{"formula": "yttrium aluminum oxide YAl3O6", "sg": "C2/m", "xc": "vdW-DF", "remark": "doubtful: it includes the strain energy of another functional's geometry", "ΔHf [eV/atom]": -3.41}
{"formula": "Fe4B3C3O15", "sg": "R3", "xc": "PBE+U", "ΔHf [eV/atom]": -2.03}
{"formula": "Hf3Si3N8", "sg": "P-6", "xc": "MACE-MPA-0+D3(BJ) (machine-learned potential)", "ΔHf [eV/atom]": -1.31}
{"formula": "Mg2CdZnS4", "sg": "Cm", "xc": "PET-MAD-S 1.6 (machine-learned potential)", "ΔHf [eV/atom]": -1.29}
{"formula": "Al2SbF", "sg": "P-6m2", "xc": "rev-vdW-DF2", "ΔHf [eV/atom]": -0.65}
{"formula": "intermetallic Ni3Ag3Sn2", "sg": "R3m", "xc": "DFT (r2SCAN)", "remark": "doubtful: it includes the strain energy of another functional's geometry", "ΔHf [eV/atom]": 0.14}
{"formula": "Al3Sb2As", "sg": "I-4m2", "xc": "DFT (LDA)", "ΔHf [eV/atom]": -0.23}
{"formula": "strontium calcium ruthenium oxide Sr2CaRu3O9", "sg": "P4/mmm", "xc": "SevenNet-l3i5 (machine-learned potential)", "ΔHf [eV/atom]": -1.70}
{"formula": "hafnium sulfide HfS2", "sg": "P63mc", "xc": "DFT (PBE)", "remark": "doubtful: it includes the strain energy of another functional's geometry", "ΔHf [eV/atom]": -1.64}
{"formula": "hafnium niobium silicide HfNbSi2", "sg": "Pmmm", "xc": "DFT (PBEsol)", "ΔHf [eV/atom]": -0.47}
{"formula": "intermetallic FeCo2Pd", "sg": "Pmm2", "xc": "DFT (PBEsol)", "ΔHf [eV/atom]": 0.08}
{"formula": "ZnSn2S2Se", "sg": "Imm2", "xc": "DFT (PBEsol)", "ΔHf [eV/atom]": -0.34}
{"formula": "praseodymium nickel gallium germanide Pr4Ni2GaGe4", "sg": "C2/m", "xc": "DFT (PBE)", "ΔHf [eV/atom]": -0.72}
{"formula": "MnTa2NbO8", "sg": "Imm2", "xc": "optB88-vdW", "remark": "not the ground state; doubtful: it includes the strain energy of another functional's geometry", "ΔHf [eV/atom]": -2.81}
{"formula": "calcium zirconium ruthenium oxide Ca2ZrRuO6", "sg": "P4/mmm", "xc": "r²SCAN+rVV10", "remark": "doubtful: it includes the strain energy of another functional's geometry", "ΔHf [eV/atom]": -2.74}
{"formula": "Ca2NiWO6", "sg": "I4/m", "xc": "DFT (PBE)", "ΔHf [eV/atom]": -2.30}
{"formula": "scandium aluminum nitride ScAlN2", "sg": "P3m1", "xc": "DFT (r2SCAN)", "ΔHf [eV/atom]": -1.69}
{"formula": "intermetallic MnFePtPd", "sg": "Pmmm", "xc": "DFT (PBE)", "remark": "not the ground state", "ΔHf [eV/atom]": -0.15}
{"formula": "W3ReS4Se4", "sg": "P-6m2", "xc": "PBE+D3(BJ)", "ΔHf [eV/atom]": -0.61}
{"formula": "Ga5PAs4", "sg": "I-4", "xc": "WC", "ΔHf [eV/atom]": -0.32}
{"formula": "magnesium zinc oxide MgZn2O3", "sg": "Cmc21", "case": "Cmc21 chemical order, 44% hetero-pairs", "xc": "MACE-MPA-0 (machine-learned potential)", "ΔHf [eV/atom]": -1.97}
{"formula": "Nb2TiWS8", "sg": "Cm", "xc": "AM05", "remark": "doubtful: it includes the strain energy of another functional's geometry", "ΔHf [eV/atom]": -0.71}
{"formula": "tantalum nickel silicide TaNiSi", "sg": "F-43m", "xc": "PET-OMat-S (machine-learned potential)", "ΔHf [eV/atom]": -0.33}
{"formula": "GaInAsSb", "sg": "R3m", "xc": "AM05", "ΔHf [eV/atom]": -0.18}
{"formula": "CSi5", "sg": "I-4m2", "xc": "PET-MAD-S 1.6 (machine-learned potential)", "ΔHf [eV/atom]": 0.23}
{"formula": "NbTaSrLi2O7", "sg": "Cmcm", "xc": "SevenNet-l3i5 (machine-learned potential)", "ΔHf [eV/atom]": -2.71}
{"formula": "Cu2AsBr", "sg": "P3m1", "xc": "PET-OMAD-S (machine-learned potential)", "remark": "doubtful: it includes the strain energy of another functional's geometry", "ΔHf [eV/atom]": -0.02}
{"formula": "vanadium silver boride V2AgB2", "sg": "Cmcm", "xc": "DFT (PBE)", "ΔHf [eV/atom]": -0.22}
{"formula": "intermetallic EuZnSn", "sg": "Immm", "xc": "MACE-MPA-0 (machine-learned potential)", "ΔHf [eV/atom]": -0.50}
{"formula": "Hg2FI", "sg": "I4mm", "xc": "rev-vdW-DF2", "ΔHf [eV/atom]": -0.74}
{"formula": "Cs2CaZnBr6", "sg": "Fm-3m", "xc": "PET-OMat-S+D3(BJ) (machine-learned potential)", "ΔHf [eV/atom]": -1.86}
{"formula": "TiZr2Si", "sg": "R-3m", "xc": "DFT (PBE)", "remark": "not the ground state", "ΔHf [eV/atom]": -0.22}